First-principles data

We ran DFT-PBEsol on AlAg (P213) and found that its lowest optical phonon at the zone centre (negative if imaginary) is 56.31 cm⁻¹.

We ran PET-MAD-S 1.6 (machine-learned potential) on Zr2Se (P63/mmc) ((11-20)-plane biaxial strain: +0.5%) and found that its lowest optical phonon at the zone centre (negative if imaginary) is 66.45 cm⁻¹.

When NiB (Cmcm) (-1.5% uniaxial strain along [010]) is calculated with DFT-HSE06, the lowest optical phonon at the zone centre (negative if imaginary) is 206.1 cm⁻¹.

When Au2IrZn3 (P4/mmm) is calculated with DFT-r2SCAN, the lowest optical phonon at the zone centre (negative if imaginary) is 47.95 cm⁻¹.